Simulation summary

When a self-supporting (101)-cut sheet of tetragonal anatase (I41/amd) TiO2 made up of 6 layers of cations (2×1 supercell, non-passivated, 2 Gd_Ti and 1 V_O in each 39 Å² cell, dopants placed in the interior (middle) layers) is calculated with LDA on r2SCAN+rVV10 geometries (remark: not checked against measurements), the solution energy (taking up bixbyite Gd2O3 and giving off rutile TiO2) is 1.067 eV per Gd and the magnitude of the doping-induced change in the vacuum-level step is 0.24 eV.

We ran PBEsol on r2SCAN+rVV10 geometries on a free-standing (111) film of 6 cation layers cut from monoclinic (P21/c) ZrO2 (bare, doped with 2 Gd for Zr and 1 O vacancy per 49 Å² cell, dopants in the second cation layer) (remark: not checked against measurements) and found that its E_sol (from bixbyite Gd2O3, releasing m-ZrO2) is 0.052 eV per Gd and its change in the vacuum level difference across the slab relative to the undoped slab (surface closer to the dopants minus surface farther away) is -0.66 eV.

When a free-standing (111) film of 6 cation layers cut from monoclinic (P21/c) HfO2 (bare, doped with 2 Gd for Hf and 1 O vacancy per 49 Å² cell, dopants in the second cation layer) is calculated with LDA on r2SCAN+rVV10 geometries (remark: not checked against measurements), the E_sol (from bixbyite Gd2O3, releasing m-HfO2) is 0.104 eV per Gd and the change in the vacuum level difference across the slab relative to the undoped slab (surface closer to the dopants minus surface farther away) is -0.74 eV.